Simulation summary

r2SCAN gives AgAu₄ (space group C2/m) a resistivity times mean free path along worst axis of 10.7 ×10⁻¹⁶ Ω m².
r2SCAN predicts that AuCTi₃ (space group P2₁/m) has a resistivity times mean free path along worst axis of 37.0 ×10⁻¹⁶ Ω m².
r2SCAN predicts that gamma-titanium monohydride (space group P4₂/mmc) has a resistivity times mean free path along worst axis of 24.2 ×10⁻¹⁶ Ω m².
r2SCAN gives AgZn₂ (space group C2/m) a resistivity times mean free path along worst axis of 10.8 ×10⁻¹⁶ Ω m².
r2SCAN predicts that ThMn12-type Fe₁₂Zr has a resistivity times mean free path along worst axis of 17.4 ×10⁻¹⁶ Ω m² and a spin polarisation of current of 65 %.
r2SCAN gives HfRh₄Zn₃ (space group R3̄m) a resistivity times mean free path along worst axis of 14.5 ×10⁻¹⁶ Ω m².
r2SCAN gives Mg2IrCu3 (space group R-3m) a resistivity times mean free path along worst axis of 14.3 ×10⁻¹⁶ Ω m².
r2SCAN gives GaGe₂NiY (space group Cmmm) a resistivity times mean free path along worst axis of 34.1 ×10⁻¹⁶ Ω m².
r2SCAN gives CaMgPd6 (space group P4/mmm) a resistivity times mean free path along worst axis of 12.6 ×10⁻¹⁶ Ω m².
r2SCAN predicts that AsBa₅In₂ (space group I4/mcm) has a resistivity times mean free path along worst axis of 89.9 ×10⁻¹⁶ Ω m² and a spin polarisation of current of 18 %.
r2SCAN gives Ge₃La₂Mg₃Zn₃ (space group P6̄2m) a resistivity times mean free path along worst axis of 178 ×10⁻¹⁶ Ω m².
r2SCAN predicts that Au₂Ga₂LaSc (space group P3̄m1) has a resistivity times mean free path along worst axis of 24.7 ×10⁻¹⁶ Ω m².